Compound & Space group & Case & Method & Remark & Result \\
\hline
KGeF₃ & - & slab cut parallel to the (100) plane, about 14 Å thick (on the ordered crystal's own axes) & r2SCAN meta-GGA & - & calculated direct band gap 3.991 eV \\
ordered Mg₀.₅Cd₀.₂₅Zn₀.₂₅S & I4̄2m & Ga incorporated on the Cd sublattice, 1 in 4 & HSE06 hybrid DFT & doubtful: it includes the strain energy of another functional's geometry & substitution energy 1.46 eV \\
ordered Cd₀.₇₅Zn₀.₂₅S & P3m1 & neutral vacancy on the S sublattice (site 2 of 8), 48-atom cell & WC & - & calculated largest E_g near the Fermi energy 1.374 eV; calculated energy separation between the highest filled and lowest empty states 1.374 eV \\
intermetallic Mg₃Pt₁₂Ag & P4/mmm & - & r2SCAN+SOC & - & density of states within about 0.4 eV of the Fermi energy 0.757 states/eV per atom \\
calcium rhodium gallium germanide Ca₃RhGa₃Ge₂ & P6̄2m & (101̄0) surface plane, 5.9 Å film & HSE06 hybrid DFT & - & electron work function 3.45 eV \\
calcium lanthanum iron oxide Ca₂LaFeO₆ & R3̄ & neutral Ca antisite on the La site, 40-atom cell & DFT (PBEsol) & not the ground state & total spin magnetic moment of the cell 13 μ_B; maximum spin magnetic moment on a single atom 2.302 μ_B \\
chalcopyrite CuGaSe2 & I-42d & - & DFT-LDA & - & calculated energy separation between the highest filled and lowest empty states 0.000 eV \\
LiFeSn2O6 & C2/c & - & HSE06 hybrid DFT & not the ground state & calculated band gap E_g 3.40 eV \\